At the HSE06 level, orthorhombic NbTiGe4 in F222 shows a lowest zone-centre optic mode frequency (negative when imaginary) of 99.50 1/cm.